{"compound": "gas-phase protolysis YCp3 + HCOOH → Y(HCOO)Cp2 + CpH", "method": "r2SCAN-D4//ωB97X-D3(BJ)", "remark": "the same calculation in ωB97M-V missed its lab check on transition metals' reaction enthalpies", "reaction enthalpy at 298 K [kJ/mol]": -82.8}
{"compound": "zinc-blende GaAs", "space_group": "F-43m, No. 216", "system": "As_Ga-Te_As pair, charge 0, spin 1/2, about C3v symmetry, nucleus: As with 4 Ga at 2.45 to 2.46 Å, 6.15 Å from the atom with the most spin, mean of 6 alike", "method": "PBEsol on HSE06 geometries", "remark": "the isotropic part lacks core polarization; in a test radical the isotropic part was over 25% off the all-electron value", "isotropic ⁷⁵As hyperfine coupling a [MHz]": 55.5, "axial ⁷⁵As hyperfine coupling b (A∥ = a + 2b) [MHz]": 0.81}
{"compound": "Ga2O3 with an amorphous structure", "system": "O atom (bonded to 3 Ga; 2.94 Å from the defect) at an O vacancy (charge +2; the missing O was bonded to 3 Ga; nearest metals Ga at 1.8 Å, Ga at 2.1 Å, Ga at 2.4 Å, Ga at 2.8 Å and Ga at 3.3 Å)", "method": "r2SCAN", "remark": "not checked against measurements; a learned potential made the glass; the structure isn't a minimum in HSE06; includes a lasting rearrangement of the glass; without the cell's charged background, about 0.2 eV higher per unit of positive charge; with the core hole its sign may differ", "initial-state O 1s binding-energy shift (relative to its element's mean in the defect-free film) [eV]": -0.38, "initial-state O 1s binding-energy shift (relative to the same atom without the defect) [eV]": 0.10}
{"compound": "diamond(111) with one H on each top C atom", "system": "etch step (*C)3CH + HF(g) → (*C)3CF + H2(g) (HF replacing H), 0.88 nm² surface cell", "method": "RPBE//r2SCAN+rVV10", "remark": "r2SCAN+rVV10 missed its lab check on barriers", "activation barrier (from the adsorbed state) [eV]": 3.40, "transition-state energy (relative to the separated reactants) [eV]": 3.44, "reverse barrier (from the adsorbed products) [eV]": 2.57, "overall barrier (largest rise from any state to a later one, desorption included) [eV]": 3.44}
{"compound": "heavily Mn-doped ZnO (P6₃mc) at a doping level of 5.9×10²⁰ cm⁻³ (1.39% of Zn replaced)", "system": "periodic dopants in charge state q = 0, undoped lattice parameters from r2SCAN, w/o SOC", "method": "TASK on r2SCAN geometries", "remark": "not checked against measurements", "shift on doping of the lowest level into which the valence band edge splits (majority spin) [eV]": -0.042, "spectral weight of the lowest level into which the valence band edge splits (majority spin) [%]": 81, "shift on doping of the second-lowest level into which the valence band edge splits (majority spin) [eV]": 0.619, "spectral weight of the second-lowest level into which the valence band edge splits (majority spin) [%]": 13}
{"compound": "reaction Co(tmeda)Cl2* → Co(CH3N(CH3)CH2CHN(CH3)CH3)Cl2* + H* on Si-terminated CoSi2(111)", "system": "tmeda: tetramethylethylenediamine", "method": "optB88-vdW//rev-vdW-DF2", "remark": "the same calculation in rev-vdW-DF2 missed its lab check; the barrier may be far too high, as the path may not begin at the reactant's lowest pose; only an estimate, as no saddle converged", "activation barrier from the adsorbed reactant [eV]": 0.93, "energy of the transition state relative to the gas-phase reactant [eV]": -1.43}
{"compound": "amorphous In-Ga-Zn-O (In:Ga:Zn = 3:1:1)", "system": "O atom (bonded to 1 In and 2 Ga; 3.18 Å from the defect) at an O vacancy holding one H (charge +1; as H on metal; the missing O was bonded to 1 In and 2 Ga; nearest metals Ga at 1.9 Å, Ga at 2.2 Å, In at 2.8 Å, In at 3.4 Å and In at 3.5 Å)", "method": "r2SCAN", "remark": "such values missed their lab check; a learned potential made the glass", "quadrupole coupling C_Q of ¹⁷O [MHz]": 5.65, "field-gradient asymmetry η": 0.49}
{"compound": "amorphous Si3N4 with 4.3 F and 4.3 NH per nm²", "system": "etch step (*N)2SiF2 + H(g) → (*N)SiHF2 + *N• (H• breaking the Si-N back bond, from the Si side; once the site has reacted with 1 HF), at a site with one Si that starts bonded to F at 1.58, F at 1.58, N at 1.72 and N at 1.74 Å, whose 1.74 Å bond breaks, 1.16 nm² cell", "method": "HSE06-D3(BJ)//r2SCAN+rVV10", "remark": "one patch of a glass that a learned potential made; one site of one small amorphous model; the surface is metastable, as it has a lower form", "calculated gap of the thin slab with its surface states (before the step) [eV]": 5.05, "highest occupied level of the slab (before the step, relative to vacuum) [eV]": -6.97, "lowest unoccupied level of the slab (before the step, relative to vacuum) [eV]": -1.92}
{"compound": "single Sr impurity in phosphosilicate glass at 1 P : 8 Si", "system": "charge q = +2, EF − E_VBM = Eg/2, mean of the per-cell minimum-energy sites", "method": "r2SCAN+rVV10 on r2SCAN geometries", "remark": "not checked against measurements; the glass is a bond-switching model", "solution energy (against bulk Sr) [eV]": -3.34, "solution energy (against a free Sr atom) [eV]": -5.32}
{"compound": "Y2O3", "space_group": "Ia-3", "system": "bixbyite-type structure, in tension along [110], other stresses relaxed", "method": "RPBE", "true tensile stress (at 15% tensile strain) [GPa]": 14.7, "true tensile stress (at 16.2% tensile strain) [GPa]": 14.5, "true tensile stress (at 17.5% tensile strain) [GPa]": 14.1}
{"compound": "amorphous InZnO_x (In/Zn = 1/1)", "system": "In atom (bonded to 6 O; 2.50 Å from the defect) at interstitial H (charge -1; as a hydroxyl; nearest metals In at 2.5 Å, In at 2.5 Å, In at 2.7 Å, Zn at 2.8 Å and In at 2.9 Å)", "method": "r2SCAN", "remark": "such values missed their lab check, which had only other elements; a learned potential made the glass; it may ionize in a larger cell; metals trap two of the electrons, and in HSE06 such forms are almost never as stable as charge +1", "quadrupole coupling C_Q of ¹¹⁵In [MHz]": 135, "field-gradient asymmetry η": 0.68}
{"compound": "HfO2", "system": "lattice Hf atom given an initial recoil energy, monoclinic baddeleyite, a < b < c, β = 99°, bonded to 7 O, 192-atom supercell at 0 K, recoil along [-0.6 -0.44 1], 25° from pointing at a bonded neighbour, impact parameter 0.9 Å to the O atom 2.0 Å ahead, single trajectory at 17.2 eV recoil energy", "method": "PBEsol on r2SCAN geometries", "remark": "not checked against measurements", "energy stored in the relaxed damage [eV]": 2.78}
{"compound": "amorphous GaZnO_x (Ga/Zn = 1/5)", "system": "O atom (bonded to 4 Zn; 3.77 Å from the defect) at interstitial H (charge -1; as a hydroxyl; nearest metals Zn at 2.4 Å, Ga at 2.4 Å, Zn at 2.5 Å, Zn at 2.7 Å and Zn at 2.7 Å)", "method": "r2SCAN", "remark": "such values missed their lab check; a learned potential made the glass; metals trap two of the electrons, and in HSE06 such forms are almost never as stable as charge +1; includes a lasting rearrangement of the glass", "quadrupole coupling C_Q of ¹⁷O [MHz]": 2.27, "field-gradient asymmetry η": 0.30}
{"compound": "amorphous In-Ga-Zn-O (In:Ga:Zn = 2:1:3)", "system": "In atom (bonded to 5 O at 2.04 to 2.28 Å), defect-free, melt-quenched sample 3", "method": "r2SCAN with semicore states", "remark": "such values missed their lab check, which had only other elements; a learned potential made the glass", "quadrupole coupling C_Q of ¹¹⁵In [MHz]": -233}
{"compound": "fluorinated (0001)-oriented alpha-phase Al2O3, fluorine areal density 15.3×10¹⁴ cm⁻²", "system": "ligand transfer F* + Al(CH3)3 → CH3* + AlF(CH3)2, which hands CH3 to a top Al atom (originally bonded to 3 O and 3 F; already with 2 CH3 in place of as many F), 1.37 nm² surface cell", "method": "ωB97M-V//r2SCAN+rVV10", "remark": "r2SCAN+rVV10 missed its lab check on barriers; a lower path may exist; a surface atom is also pulled from its site; other bonds change too; the saddle may be that of another motion", "activation barrier (from the adsorbed state) [eV]": 1.22, "transition-state energy (relative to the separated reactants) [eV]": 0.71, "reverse barrier (from an intermediate) [eV]": 0.66, "overall barrier (largest rise from any state to a later one, desorption included) [eV]": 2.10}
{"compound": "AlN(10-10) passivated with one NH2 group on every outermost Al and one H atom on every outermost N", "system": "band of the rock of NH2 bonded to Hf (mixed with the antisymmetric Hf-N stretch of NH2 bonded to Hf; the higher in wavenumber of 2 such; one mode per cell) at the reacting site before the step N-H* + N-Hf(NH2)3* → (N)2Hf(NH2)2* + NH3 (earlier: HfCl4 binds at N-H and loses Cl as HCl, then NH3 replaces the grafted group's Cl with NH2, releasing HCl (three times)), cell area 0.9 nm²", "method": "rev-vdW-DF2", "remark": "not checked against measurements", "infrared intensity (per cell, field normal to the surface) [km/mol]": 5.1}
{"compound": "free-standing (110) slab of zinc blende (F-43m) ZnO, 10 cation layers thick", "system": "indexed with a = 4.5 Å, b = 4.5 Å, c = 4.5 Å, (2×2) slab, each surface with 3 adsorbed H2O per 58 Å²", "method": "r2SCAN+rVV10", "remark": "not checked against measurements", "change from the bulk in the spacing between cation layers 1 and 2 (counted from the surface, mean of both faces) [%]": 9.7, "change from the bulk in the spacing between cation layers 2 and 3 (counted from the surface, mean of both faces) [%]": -3.5, "change from the bulk in the spacing between cation layers 3 and 4 (counted from the surface, mean of both faces) [%]": 1.5, "change from the bulk in the spacing between cation layers 4 and 5 (counted from the surface, mean of both faces) [%]": -1.0, "change from the bulk in the spacing between cation layers 5 and 6 (counted from the surface, mean of both faces) [%]": 0.8}
{"compound": "(100) silicon substrate, originally bare with buckled dimers in a p(2×2) pattern, that has taken up 3.4 × 10¹⁴ Br atoms cm⁻²", "system": "recoil ejection of Br from the surface, single trajectory, topmost Br bonded to 1 surface Si atom and given 4.746 eV of kinetic energy along the outward normal, 1.18 nm² supercell, T = 0 K", "method": "r2SCAN molecular dynamics", "kinetic energy of the Br along the normal (at 16.28 fs) [eV]": 3.90, "kinetic energy of the Br along the normal (at 35.22 fs) [eV]": 2.67, "kinetic energy of the Br along the normal (at 58.12 fs) [eV]": 1.61, "kinetic energy of the Br along the normal (at 85.95 fs) [eV]": 0.90, "kinetic energy of the Br along the normal (at 121.72 fs) [eV]": 0.57, "kinetic energy of the Br along the normal (at 169.41 fs) [eV]": 0.39}
{"compound": "SiO2 glass of ordinary density modelled by the bond-switching method", "system": "reaction Si-O + HBr → Si-Br + H-O of one molecule with one Si-O bond, scission of a representative 1.61 Å bond, with 4 O around the attacked silicon and 2 Si subtending 146° at the leaving oxygen", "method": "r2SCAN+rVV10", "remark": "this method missed its lab check on reaction energies; the glass is a bond-switching model; the attacked bond doesn't fully break", "reaction energy (from the free gas and the empty glass, negative if favourable) [eV]": 1.47}
{"compound": "Ru/o-ZrO2/Ru stack in short circuit ((111)-oriented Pca2_1 film, (0001)-oriented metal)", "system": "6 cation planes thick, hcp Ru strained to fit the film, abrupt single-domain model, polarization counted from cubic fluorite, with 1 O removed for each outermost cation at its top interface", "method": "RPBE on r2SCAN+rVV10 geometries", "remark": "not checked against measurements", "difference between the polarities in the two interfaces' mean electron barrier (polarized up minus down) [eV]": -0.22, "energy difference between the polarities (polarized up minus down) [J/m²]": 0.22}
{"compound": "Ru(dmpd)2 adsorbed on Ru(10-15) precovered with 5.9 O per nm²", "system": "1.69 nm² cell, dmpd: 2,4-dimethylpentadienyl", "method": "rev-vdW-DF2", "remark": "this method missed its lab check on clean surfaces; the layer rearranges into a higher form than its reference, and a lower one may exist; an adsorbed state may be short-lived; the search may have missed a lower arrangement of the layer; it binds differently on the clean surface", "change in adsorption energy from the clean surface (positive if weaker) [eV]": 1.93}
{"compound": "reaction AlH3(N(CH3)3)* → AlH3* + N(CH3)3* on Al-terminated Al3Ti(110) precovered with 15.0 F per nm²", "system": "surface cell area 1.4 nm²", "method": "RPBE//rev-vdW-DF2", "remark": "the surface itself rearranges; counts from the reactant's rearranged layer; may include a further rebuilding of the surface; it binds differently on the clean surface", "energy of the transition state less that on the clean surface, both relative to the gas [eV]": 1.53}
{"compound": "amorphous In-Ga-Zn-O (In:Ga:Zn = 10:1:1)", "system": "O atom (bonded to 2 In and 1 Ga; 3.11 Å from the defect) at an O vacancy holding one H (charge +1; as H on metal; the missing O was bonded to 3 In and 1 Ga; nearest metals Ga at 1.8 Å, In at 2.2 Å, In at 2.5 Å, In at 2.8 Å and In at 3.6 Å)", "method": "LAK on r2SCAN geometries", "remark": "such values missed their lab check; a learned potential made the glass; the structure isn't a minimum in HSE06", "quadrupole coupling C_Q of ¹⁷O [MHz]": 4.30}
{"compound": "cassiterite (SnO2)", "system": "In_Sn-In_Sn pair, most stable geometry for each charge state", "method": "HSE06", "remark": "the supercell may bias an open shell's anisotropy; not checked against measurements", "change in formation energy at a hydrostatic volume change of -1.5% (charge 0) [meV]": 206, "change in formation energy at a hydrostatic volume change of +1.5% (charge 0) [meV]": -204, "change in formation energy at -2% biaxial strain in the (001) plane (charge 0) [meV]": 301, "change in formation energy at +2% biaxial strain in the (001) plane (charge 0) [meV]": -283, "change in formation energy at -1% strain under uniaxial stress along [100] in the most favourable orientation (charge 0) [meV]": 25, "change in formation energy at +1% strain under uniaxial stress along [100] in the most favourable orientation (charge 0) [meV]": -36}